Simulation summary

CdSnAsP (I212121), gap: HSE06, wavelength: 589, thickness: 500 by r2SCAN with spin-orbit coupling, by independent particles and with the shift to HSE06's gap (remark: rough) → α_SOC(589 nm) 12.86 per μm